Computed values

formula; symmetry; case; theory; remark; result; experiment
rhombohedral AgCrSSe; R3m, #160; P = 3 GPa; SCAN; -; largest spin moment on one atom 2.999 μB; -
orthorhombic ZrTa₂TiSi₄; Pmmm, #47; P = 6 GPa; DFT (PBEsol); -; volume 15.0 Å³/atom; -
tetragonal Li₂TaTe₂; P4̄m2, #115; constrained to the Li₂VTe₂ lattice; WC; -; density of states within about 0.2 eV of the Fermi level 1.225 states/eV per atom; -
beta-MoGe₂; I4/mmm, #139; ε_biax = +1% in the (001) plane, all other strains zero; DFT (PBEsol); -; "mean distance to the nearest neighbour 2.671 Å; shortest distance from Ge to its first shell of neighbours 2.655 Å; longest distance from Ge to its first shell of neighbours 2.767 Å"; -
BiSeCl; Pnma; +1.12% shear strain between [010] and [001]; DFT (PBE); -; computed band gap 1.63 eV; -
monoclinic ZnHfO₃; Cm, #8; -; DFT (PBE); -; formation energy -2.44 eV/atom; -
AgIn; P-3m1; -; r2SCAN meta-GGA; doubtful: the k-mesh, or the interpolation on it, may be too coarse; "density of states within about 0.2 eV of the Fermi level 0.379 states/eV per atom; mean Fermi velocity 9.186 10⁵ m/s"; -
orthorhombic Ag₅CuSn₂; Pmm2, #25; -; MACE-MPA-0 (machine-learned potential); -; "shear modulus (Hill average) 17.93 GPa; Young's modulus (Hill average) 49.46 GPa"; -
Ge; -; -; GFN1-xTB (tight binding); -; bulk modulus 69 GPa; bulk modulus = 75.8 GPa
tetragonal RhCoAl₂; P4/mmm, #123; -; AM05; -; "density of states within about 0.2 eV of the Fermi level 0.417 states/eV per atom; mean Fermi velocity 3.131 10⁵ m/s; largest spin moment on one atom 0.000 μB"; -
Zr₂CAl MAX phase; P6₃/mmc, #194; -; PW91; -; density of states within about 0.2 eV of the Fermi level 0.336 states/eV per atom; -
TiPtSi; F-43m; on the lattice of TiNiSi; DFT (PBEsol); -; "mean distance to the nearest neighbour 2.389 Å; mean distance from the Pt site to its 8 nearest neighbours 2.389 Å"; -
monoclinic GeSi₅N₈; Pm, #6; biaxially strained by -2.4% in the (001) plane; MACE-MPA-0+D3(BJ) (machine-learned potential); -; "energy relative to the unstrained cell 18.00 meV/atom; mean in-plane stress, positive in tension -11.52 GPa"; -
hexagonal ZnSe; -; biaxially strained by +0.75% in the (0001) plane; DFT (PBEsol); doubtful; "mean electronic relative permittivity 7.266; long-wavelength refractive index (mean over directions) 2.696"; "unstrained ZnSe (F-43m): refractive index = 2.4 (infrared); unstrained ZnSe (zincblende, F-43m): electronic permittivity = 6.1"
cubic RuPtMn₂; F4̄3m, #216; constrained to the FePtMn₂ lattice; DFT (PBEsol); doubtful; "mean distance to the nearest neighbour 2.540 Å; mean distance from the Ru site to its 8 nearest neighbours 2.540 Å"; -
monoclinic RuCo₂NiSi₈; P2/m, #10; biaxially strained by -0.5% in the (001) plane; DFT (PBEsol); -; volume 13.1 Å³/atom; -